Computed values

ωB97M-V without VV10//ωB97X-D3(BJ) gives gaseous BMe2(tBu) (name: (tert-butyl)dimethylborane) (remark: not checked against measurements) an average static electronic dipole polarizability of 13.4 Å³. ωB97M-V without VV10//ωB97X-D3(BJ) gives gaseous Se(tBu)2 (name: bis(tert-butyl)selenium) (remark: not checked against measurements) an average static electronic dipole polarizability of 19.5 Å³. ωB97M-V without VV10//ωB97X-D3(BJ) predicts that gaseous BMe3(thf) (name: trimethyl(tetrahydrofuran)boron) (remark: not checked against measurements) has an average static electronic dipole polarizability of 15.7 Å³.